Within r2SCAN + SOC, electrons in Ag2S in Cmcm is found to have an absolute Seebeck coefficient S(T = 600 K) at doping level N = 1e+18 cm⁻³ of -486 uV/K, an absolute Seebeck coefficient S(T = 600 K) at doping level N = 1e+19 cm⁻³ of -291 uV/K, an absolute Seebeck coefficient S(T = 600 K) at doping level N = 1e+20 cm⁻³ of -128 uV/K and an absolute Seebeck coefficient S(T = 600 K) at doping level N = 1e+21 cm⁻³ of -75 uV/K. Within r2SCAN + SOC, holes in CaYCuTe2Se in Cmcm (remark: The undoped crystal's own electrons and holes change the coefficient by 10 μV/K or more up to 10¹⁹ per cm³ at 900 K, and the second set's often at heavier doping and lower temperature too. Those values hang on the gap, and on giving electrons and holes the same relaxation time. r2SCAN usually makes a gap too narrow. HSE06 gives these bands a gap of 1.01 eV) is found to have an absolute Seebeck coefficient S(T = 600 K) at doping level N = 1e+18 cm⁻³ of 514 uV/K, an absolute Seebeck coefficient S(T = 600 K) at doping level N = 1e+19 cm⁻³ of 325 uV/K, an absolute Seebeck coefficient S(T = 600 K) at doping level N = 1e+20 cm⁻³ of 168 uV/K and an absolute Seebeck coefficient S(T = 600 K) at doping level N = 1e+21 cm⁻³ of 59 uV/K. Within r2SCAN + SOC, p-type carriers in C-type Dy2O3 (remark: The holes are so heavy that they may hop rather than move in bands, which the calculation assumes) is found to have an absolute Seebeck coefficient S(T = 600 K) at doping level N = 1e+18 cm⁻³ of 809 uV/K, an absolute Seebeck coefficient S(T = 600 K) at doping level N = 1e+19 cm⁻³ of 610 uV/K, an absolute Seebeck coefficient S(T = 600 K) at doping level N = 1e+20 cm⁻³ of 412 uV/K and an absolute Seebeck coefficient S(T = 600 K) at doping level N = 1e+21 cm⁻³ of 214 uV/K. P-type carriers in AgCuCdSiSe4 in I-4, No. 82 was studied in HSE06 + SOC, where its absolute Seebeck coefficient S(T = 600 K) at doping level N = 1e+18 cm⁻³ equals 657 uV/K, its absolute Seebeck coefficient S(T = 600 K) at doping level N = 1e+19 cm⁻³ equals 461 uV/K, its absolute Seebeck coefficient S(T = 600 K) at doping level N = 1e+20 cm⁻³ equals 278 uV/K and its absolute Seebeck coefficient S(T = 600 K) at doping level N = 1e+21 cm⁻³ equals 138 uV/K. Within r2SCAN + SOC, mobile electrons in NaZn(CO3)(OH) in Pc, No. 7 is found to have an absolute Seebeck coefficient S(T = 600 K) at doping level N = 1e+18 cm⁻³ of -500 uV/K, an absolute Seebeck coefficient S(T = 600 K) at doping level N = 1e+19 cm⁻³ of -305 uV/K and an absolute Seebeck coefficient S(T = 600 K) at doping level N = 1e+20 cm⁻³ of -129 uV/K. Mobile electrons in SrCaSi in Pnma, No. 62 was studied in HSE06 + SOC, where its absolute Seebeck coefficient S(T = 600 K) at doping level N = 1e+18 cm⁻³ equals -457 uV/K, its absolute Seebeck coefficient S(T = 600 K) at doping level N = 1e+19 cm⁻³ equals -264 uV/K, its absolute Seebeck coefficient S(T = 600 K) at doping level N = 1e+20 cm⁻³ equals -115 uV/K and its absolute Seebeck coefficient S(T = 600 K) at doping level N = 1e+21 cm⁻³ equals -73 uV/K. Within r2SCAN + SOC, p-type carriers in AgHg2InTe4 in I-42m, No. 121 (remark: The undoped crystal's own electrons and holes change the coefficient by 10 μV/K or more up to 10¹⁹ per cm³ at 300 K, up to 10¹⁹ at 600 K and up to 10²⁰ at 900 K, and the second set's often at heavier doping and lower temperature too. Those values, of which some even have their sign reversed, hang on the gap, and on giving electrons and holes the same relaxation time. r2SCAN usually makes a gap too narrow. HSE06 gives these bands a gap of 0.25 eV) is found to have an absolute Seebeck coefficient S(T = 600 K) at doping level N = 1e+18 cm⁻³ of -50 uV/K, an absolute Seebeck coefficient S(T = 600 K) at doping level N = 1e+19 cm⁻³ of 94 uV/K, an absolute Seebeck coefficient S(T = 600 K) at doping level N = 1e+20 cm⁻³ of 159 uV/K and an absolute Seebeck coefficient S(T = 600 K) at doping level N = 1e+21 cm⁻³ of 61 uV/K. Within HSE06 + SOC, electrons in Al3BC in P63/mmc is found to have an absolute Seebeck coefficient S(T = 600 K) at doping level N = 1e+18 cm⁻³ of -532 uV/K, an absolute Seebeck coefficient S(T = 600 K) at doping level N = 1e+19 cm⁻³ of -336 uV/K, an absolute Seebeck coefficient S(T = 600 K) at doping level N = 1e+20 cm⁻³ of -157 uV/K and an absolute Seebeck coefficient S(T = 600 K) at doping level N = 1e+21 cm⁻³ of -58 uV/K. Mobile electrons in WZ InP was studied in HSE06 + SOC, where its absolute Seebeck coefficient S(T = 600 K) at doping level N = 1e+18 cm⁻³ equals -289 uV/K and its absolute Seebeck coefficient S(T = 600 K) at doping level N = 1e+19 cm⁻³ equals -122 uV/K. Within r2SCAN + SOC, mobile electrons in Rb2PbO3 in Cmc21, No. 36 is found to have an absolute Seebeck coefficient S(T = 600 K) at doping level N = 1e+18 cm⁻³ of -497 uV/K, an absolute Seebeck coefficient S(T = 600 K) at doping level N = 1e+19 cm⁻³ of -301 uV/K and an absolute Seebeck coefficient S(T = 600 K) at doping level N = 1e+20 cm⁻³ of -128 uV/K. Within HSE06 + SOC, mobile electrons in La2AgCuO2S2 in P-4m2, No. 115 is found to have an absolute Seebeck coefficient S(T = 600 K) at doping level N = 1e+18 cm⁻³ of -462 uV/K, an absolute Seebeck coefficient S(T = 600 K) at doping level N = 1e+19 cm⁻³ of -269 uV/K and an absolute Seebeck coefficient S(T = 600 K) at doping level N = 1e+20 cm⁻³ of -106 uV/K. Mobile electrons in MgIn2Te4 in I-4, No. 82 was studied in HSE06 + SOC, where its absolute Seebeck coefficient S(T = 600 K) at doping level N = 1e+18 cm⁻³ equals -436 uV/K, its absolute Seebeck coefficient S(T = 600 K) at doping level N = 1e+19 cm⁻³ equals -262 uV/K, its absolute Seebeck coefficient S(T = 600 K) at doping level N = 1e+20 cm⁻³ equals -166 uV/K and its absolute Seebeck coefficient S(T = 600 K) at doping level N = 1e+21 cm⁻³ equals -88 uV/K. Within r2SCAN + SOC, electrons in CsK2Ho(PO4)2 in P-3m1 is found to have an absolute Seebeck coefficient S(T = 600 K) at doping level N = 1e+18 cm⁻³ of -494 uV/K, an absolute Seebeck coefficient S(T = 600 K) at doping level N = 1e+19 cm⁻³ of -299 uV/K, an absolute Seebeck coefficient S(T = 600 K) at doping level N = 1e+20 cm⁻³ of -133 uV/K and an absolute Seebeck coefficient S(T = 600 K) at doping level N = 1e+21 cm⁻³ of -49 uV/K. Electrons in BaMgBiF in P4/nmm was studied in r2SCAN + SOC (remark: The undoped crystal's own electrons and holes change the coefficient by 10 μV/K or more up to 10¹⁸ per cm³ at 900 K, and the second set's often at heavier doping and lower temperature too. Those values hang on the gap, and on giving electrons and holes the same relaxation time. r2SCAN usually makes a gap too narrow. HSE06 gives these bands a gap of 0.90 eV), where its absolute Seebeck coefficient S(T = 600 K) at doping level N = 1e+18 cm⁻³ equals -486 uV/K, its absolute Seebeck coefficient S(T = 600 K) at doping level N = 1e+19 cm⁻³ equals -292 uV/K, its absolute Seebeck coefficient S(T = 600 K) at doping level N = 1e+20 cm⁻³ equals -136 uV/K and its absolute Seebeck coefficient S(T = 600 K) at doping level N = 1e+21 cm⁻³ equals -71 uV/K. Mobile electrons in KZn2(BO3)Br2 in R32, No. 155 was studied in HSE06 + SOC, where its absolute Seebeck coefficient S(T = 600 K) at doping level N = 1e+18 cm⁻³ equals -476 uV/K, its absolute Seebeck coefficient S(T = 600 K) at doping level N = 1e+19 cm⁻³ equals -282 uV/K and its absolute Seebeck coefficient S(T = 600 K) at doping level N = 1e+20 cm⁻³ equals -112 uV/K. Electrons in Sm3TlC in Pm-3m was studied in r2SCAN + SOC (remark: The undoped crystal's own electrons and holes change the coefficient by 10 μV/K or more up to 10²⁰ per cm³ at 300 K, up to 10²¹ at 600 K and up to 10²¹ at 900 K, and the second set's often at heavier doping and lower temperature too. Those values, of which some even have their sign reversed, hang on the overlap, and on giving electrons and holes the same relaxation time. r2SCAN can close a real gap. In the DFT code and without spin-orbit coupling, HSE06 gives these bands no gap), where its absolute Seebeck coefficient S(T = 600 K) at doping level N = 1e+18 cm⁻³ equals 14 uV/K, its absolute Seebeck coefficient S(T = 600 K) at doping level N = 1e+19 cm⁻³ equals 13 uV/K, its absolute Seebeck coefficient S(T = 600 K) at doping level N = 1e+20 cm⁻³ equals 3 uV/K and its absolute Seebeck coefficient S(T = 600 K) at doping level N = 1e+21 cm⁻³ equals -67 uV/K. Within r2SCAN + SOC, mobile electrons in C6H12CaO14P2 in P-1, No. 2 is found to have an absolute Seebeck coefficient S(T = 600 K) at doping level N = 1e+18 cm⁻³ of -709 uV/K, an absolute Seebeck coefficient S(T = 600 K) at doping level N = 1e+19 cm⁻³ of -511 uV/K, an absolute Seebeck coefficient S(T = 600 K) at doping level N = 1e+20 cm⁻³ of -312 uV/K and an absolute Seebeck coefficient S(T = 600 K) at doping level N = 1e+21 cm⁻³ of -111 uV/K. Holes in Mg6CdZnO8 in P4/mmm was studied in HSE06 + SOC, where its absolute Seebeck coefficient S(T = 600 K) at doping level N = 1e+18 cm⁻³ equals 571 uV/K, its absolute Seebeck coefficient S(T = 600 K) at doping level N = 1e+19 cm⁻³ equals 372 uV/K, its absolute Seebeck coefficient S(T = 600 K) at doping level N = 1e+20 cm⁻³ equals 175 uV/K and its absolute Seebeck coefficient S(T = 600 K) at doping level N = 1e+21 cm⁻³ equals 27 uV/K. Within r2SCAN + SOC, mobile electrons in BaZrN2 in P4/nmm, No. 129 is found to have an absolute Seebeck coefficient S(T = 600 K) at doping level N = 1e+18 cm⁻³ of -519 uV/K, an absolute Seebeck coefficient S(T = 600 K) at doping level N = 1e+19 cm⁻³ of -321 uV/K and an absolute Seebeck coefficient S(T = 600 K) at doping level N = 1e+20 cm⁻³ of -127 uV/K. Within HSE06 + SOC, mobile electrons in LaGaO3 in I4/mcm, No. 140 is found to have an absolute Seebeck coefficient S(T = 600 K) at doping level N = 1e+18 cm⁻³ of -510 uV/K, an absolute Seebeck coefficient S(T = 600 K) at doping level N = 1e+19 cm⁻³ of -314 uV/K and an absolute Seebeck coefficient S(T = 600 K) at doping level N = 1e+20 cm⁻³ of -136 uV/K. Within r2SCAN + SOC, mobile electrons in rhombohedral BaBiO3 in R-3, No. 148 (remark: The undoped crystal's own electrons and holes change the coefficient by 10 μV/K or more up to 10¹⁸ per cm³ at 300 K, up to 10¹⁹ at 600 K and up to 10²⁰ at 900 K, and the second set's often at heavier doping and lower temperature too. Those values hang on the gap, and on giving electrons and holes the same relaxation time. r2SCAN usually makes a gap too narrow. HSE06 gives these bands a gap of 0.67 eV) is found to have an absolute Seebeck coefficient S(T = 600 K) at doping level N = 1e+18 cm⁻³ of -103 uV/K, an absolute Seebeck coefficient S(T = 600 K) at doping level N = 1e+19 cm⁻³ of -202 uV/K, an absolute Seebeck coefficient S(T = 600 K) at doping level N = 1e+20 cm⁻³ of -144 uV/K and an absolute Seebeck coefficient S(T = 600 K) at doping level N = 1e+21 cm⁻³ of -47 uV/K. Mobile electrons in Na3B3O4(OH)4 in Cc, No. 9 was studied in r2SCAN + SOC, where its absolute Seebeck coefficient S(T = 600 K) at doping level N = 1e+18 cm⁻³ equals -507 uV/K, its absolute Seebeck coefficient S(T = 600 K) at doping level N = 1e+19 cm⁻³ equals -311 uV/K and its absolute Seebeck coefficient S(T = 600 K) at doping level N = 1e+20 cm⁻³ equals -134 uV/K. Mobile electrons in hexagonal elpasolite Cs2NaAlF6 in R-3m, No. 166 was studied in r2SCAN + SOC, where its absolute Seebeck coefficient S(T = 600 K) at doping level N = 1e+18 cm⁻³ equals -487 uV/K, its absolute Seebeck coefficient S(T = 600 K) at doping level N = 1e+19 cm⁻³ equals -292 uV/K and its absolute Seebeck coefficient S(T = 600 K) at doping level N = 1e+20 cm⁻³ equals -120 uV/K. Electrons in KGaH4 in Pnma was studied in HSE06 + SOC, where its absolute Seebeck coefficient S(T = 600 K) at doping level N = 1e+18 cm⁻³ equals -724 uV/K, its absolute Seebeck coefficient S(T = 600 K) at doping level N = 1e+19 cm⁻³ equals -525 uV/K, its absolute Seebeck coefficient S(T = 600 K) at doping level N = 1e+20 cm⁻³ equals -328 uV/K and its absolute Seebeck coefficient S(T = 600 K) at doping level N = 1e+21 cm⁻³ equals -138 uV/K. Within r2SCAN + SOC, p-type carriers in hexagonal Pd2Ge (remark: The undoped crystal's own electrons and holes change the coefficient by 10 μV/K or more up to 10²¹ per cm³ at 300 K, up to 10²¹ at 600 K and up to 10²¹ at 900 K, and the second set's often at heavier doping and lower temperature too. Those values hang on the overlap, and on giving electrons and holes the same relaxation time. HSE06 gives these bands no gap) is found to have an absolute Seebeck coefficient S(T = 600 K) at doping level N = 1e+18 cm⁻³ of 6 uV/K, an absolute Seebeck coefficient S(T = 600 K) at doping level N = 1e+19 cm⁻³ of 7 uV/K, an absolute Seebeck coefficient S(T = 600 K) at doping level N = 1e+20 cm⁻³ of 7 uV/K and an absolute Seebeck coefficient S(T = 600 K) at doping level N = 1e+21 cm⁻³ of 7 uV/K. Mobile electrons in Sr6N2Te3 in I4/mmm, No. 139 was studied in r2SCAN + SOC (remark: The undoped crystal's own electrons and holes change the coefficient by 10 μV/K or more up to 10¹⁸ per cm³ at 900 K, and the second set's often at heavier doping and lower temperature too. Those values hang on the gap, and on giving electrons and holes the same relaxation time. r2SCAN usually makes a gap too narrow. HSE06 gives these bands a gap of 1.59 eV), where its absolute Seebeck coefficient S(T = 600 K) at doping level N = 1e+18 cm⁻³ equals -597 uV/K, its absolute Seebeck coefficient S(T = 600 K) at doping level N = 1e+19 cm⁻³ equals -400 uV/K, its absolute Seebeck coefficient S(T = 600 K) at doping level N = 1e+20 cm⁻³ equals -208 uV/K and its absolute Seebeck coefficient S(T = 600 K) at doping level N = 1e+21 cm⁻³ equals -50 uV/K. Within HSE06 + SOC, holes in SrSeO3 in P21/m is found to have an absolute Seebeck coefficient S(T = 600 K) at doping level N = 1e+18 cm⁻³ of 754 uV/K, an absolute Seebeck coefficient S(T = 600 K) at doping level N = 1e+19 cm⁻³ of 556 uV/K, an absolute Seebeck coefficient S(T = 600 K) at doping level N = 1e+20 cm⁻³ of 358 uV/K and an absolute Seebeck coefficient S(T = 600 K) at doping level N = 1e+21 cm⁻³ of 166 uV/K. Within r2SCAN + SOC, mobile electrons in inverse spinel Mg2SnO4 in Imma, No. 74 is found to have an absolute Seebeck coefficient S(T = 600 K) at doping level N = 1e+18 cm⁻³ of -441 uV/K, an absolute Seebeck coefficient S(T = 600 K) at doping level N = 1e+19 cm⁻³ of -248 uV/K and an absolute Seebeck coefficient S(T = 600 K) at doping level N = 1e+20 cm⁻³ of -90 uV/K. P-type carriers in CdPtF6 in R-3, No. 148 was studied in r2SCAN + SOC (remark: The holes are so heavy that they may hop rather than move in bands, which the calculation assumes), where its absolute Seebeck coefficient S(T = 600 K) at doping level N = 1e+18 cm⁻³ equals 843 uV/K, its absolute Seebeck coefficient S(T = 600 K) at doping level N = 1e+19 cm⁻³ equals 644 uV/K, its absolute Seebeck coefficient S(T = 600 K) at doping level N = 1e+20 cm⁻³ equals 446 uV/K and its absolute Seebeck coefficient S(T = 600 K) at doping level N = 1e+21 cm⁻³ equals 244 uV/K. Holes in Ga2GeO5 in Pnnm was studied in HSE06 + SOC (remark: The holes are so heavy that they may hop rather than move in bands, which the calculation assumes), where its absolute Seebeck coefficient S(T = 600 K) at doping level N = 1e+18 cm⁻³ equals 803 uV/K, its absolute Seebeck coefficient S(T = 600 K) at doping level N = 1e+19 cm⁻³ equals 604 uV/K, its absolute Seebeck coefficient S(T = 600 K) at doping level N = 1e+20 cm⁻³ equals 406 uV/K and its absolute Seebeck coefficient S(T = 600 K) at doping level N = 1e+21 cm⁻³ equals 208 uV/K. P-type carriers in Cs2PbO3 in Cmcm, No. 63 was studied in r2SCAN + SOC (remark: The holes are so heavy that they may hop rather than move in bands, which the calculation assumes), where its absolute Seebeck coefficient S(T = 600 K) at doping level N = 1e+18 cm⁻³ equals 828 uV/K, its absolute Seebeck coefficient S(T = 600 K) at doping level N = 1e+19 cm⁻³ equals 630 uV/K, its absolute Seebeck coefficient S(T = 600 K) at doping level N = 1e+20 cm⁻³ equals 432 uV/K and its absolute Seebeck coefficient S(T = 600 K) at doping level N = 1e+21 cm⁻³ equals 237 uV/K. Within r2SCAN + SOC, mobile electrons in MgInAlS4 in I-4, No. 82 is found to have an absolute Seebeck coefficient S(T = 600 K) at doping level N = 1e+18 cm⁻³ of -440 uV/K, an absolute Seebeck coefficient S(T = 600 K) at doping level N = 1e+19 cm⁻³ of -248 uV/K and an absolute Seebeck coefficient S(T = 600 K) at doping level N = 1e+20 cm⁻³ of -92 uV/K.